Calculated properties

With PBE0-D3(BJ)//ωB97X-D3(BJ), we obtain for the protonolysis reaction NbCl5 + (CH3)3CNH2 → Nb((CH3)3CNH)Cl4 + HCl in the gas phase (remark: the same calculation in ωB97M-V missed its lab check on transition metals' reaction enthalpies) a molar reaction enthalpy Δ_rH at T = 298 K of 9.1 kJ mol⁻¹.